Formula  Space group  Case  Theory  Remark  Distance from the B atom to its nearest neighbour, N (charge +4) [Å]  Displacement of the B atom from the lattice site (charge +4) [Å]  Distance from the B atom to its nearest neighbour, N (charge +1) [Å]  Displacement of the B atom from the lattice site (charge +1) [Å]
wurtzite InN  P63mc  B on In's site  DFT-HSE06  this charge state isn't settled  1.46  0.70  1.53  0.62